Simulation summary

LiAgPd2F8 (Cmmm) by r²SCAN -> heat of formation -1.71 eV per atom